Calculated properties

Ga2SnGeO7 in P-1 / hybrid DFT (HSE06) / calculated smallest valence-to-conduction band separation at the same k-point: 3.85 eV / density ρ: 6.49 g cm⁻³ / decomposition energy (negative if stable): 58 meV/atom
B2 Cu2 Na1 S6 Sc1 in P$\bar{3}$, #147 / HSEsol / ΔE$_f$: -0.91 eV atom⁻¹
As1 H1 Th1 in P6$_3$/mmc, #194, bands: hse06, direction: fastest, kelvin: 300, field: 100, length: 50 / ensemble Monte Carlo (on r2SCAN's valleys corrected by HSE06) / average electron transit velocity for the first 50 nm traveled in a 100 kV/cm field: 2.89 10⁷ cm/s / longitudinal electron mobility (∥ E, Monte Carlo): 960 cm² V⁻¹ s⁻¹
Ge1 Li1 Zn1 in P$\bar{6}$m2, #187 / DFT (r2SCAN) / density ρ: 4.99 g cm⁻³ / decomposition energy (negative if stable): -8 meV/atom / density of states at the Fermi level: 0.17 per eV per atom
TlAgS in Pbca / DFT (r2SCAN) / density ρ: 7.86 g cm⁻³ / decomposition energy (negative if stable): 36 meV/atom / crystal binding energy relative to isolated atoms: 2.90 eV atom⁻¹
F21 Hf3 Lu1 Zn3 in C2/c, #15 / DFT (r2SCAN) / magnetic moment per atom: 0.00 μB/atom
Lu1 Po3 Sb1 in Pnma, #62 / r2SCAN+rVV10 / magnetic moment per atom: 0.00 μB/atom
rock-salt cobaltous oxide / a learned potential, Reuss's bound at 300 K, on a structure that the potential relaxed and DFT didn't / Reuss-averaged bulk modulus B$_R$ at room temperature (ML potential): 184.8 GPa; vs lab value: bulk modulus 191 GPa (halite, 298 K, isothermal)